DFT results

Compound, Symmetry, Theory, Result
BaSnS3, R-3c, PBEsol, C33 83.64 GPa; C44 9.03 GPa; Hill-averaged Poisson ratio 0.408; longitudinal sound velocity v_l (polycrystalline) 4.091 km/s; v_t (polycrystal) 1.610 km/s; Debye temperature Θ_D from the average sound velocity 186.3 K
ZrLiRb2OF5, I4mm, PBEsol, C33 44.01 GPa; C44 24.85 GPa; Hill-averaged Poisson ratio 0.302; longitudinal sound velocity v_l (polycrystalline) 3.839 km/s; v_t (polycrystal) 2.046 km/s; Debye temperature Θ_D from the average sound velocity 274.6 K
Ta2PtS3Se3, P3m1, rVV10, C33 44.24 GPa; C44 12.93 GPa; Hill-averaged Poisson ratio 0.262
BaPt2Zn2, I4/mmm, PBEsol, C33 132.1 GPa; C44 34.53 GPa; isotropically averaged Drude plasma energy 4.475 eV; intraband plasma frequency ω_p (E ∥ ab) 4.526 eV; Drude plasma energy ħω_p along the c axis 4.371 eV; (ρλ)_avg over directions 16.31 10⁻¹⁶ Ω m²
Cs2SnCl4Br2, I4/mmm, LDA, C33 26.25 GPa; C44 13.37 GPa; Hill-averaged Poisson ratio 0.282; longitudinal sound velocity v_l (polycrystalline) 2.743 km/s; v_t (polycrystal) 1.512 km/s; Debye temperature Θ_D from the average sound velocity 162.4 K
MgSnSe2, R-3m, r2SCAN, C33 97.90 GPa; C44 38.43 GPa; Hill-averaged Poisson ratio 0.275; longitudinal sound velocity v_l (polycrystalline) 4.434 km/s; v_t (polycrystal) 2.471 km/s; Debye temperature Θ_D from the average sound velocity 283.4 K
Sc3CoAl3Si2, P-62m, PBEsol, C33 208.6 GPa; C44 113.7 GPa; Hill-averaged Poisson ratio 0.188; longitudinal sound velocity v_l (polycrystalline) 7.891 km/s; v_t (polycrystal) 4.891 km/s; Debye temperature Θ_D from the average sound velocity 635.5 K
ZnCdSr, P4/nmm, HSE06, C33 43.17 GPa; C44 20.31 GPa; Hill-averaged Poisson ratio 0.280; longitudinal sound velocity v_l (polycrystalline) 3.189 km/s; v_t (polycrystal) 1.764 km/s; Debye temperature Θ_D from the average sound velocity 192.0 K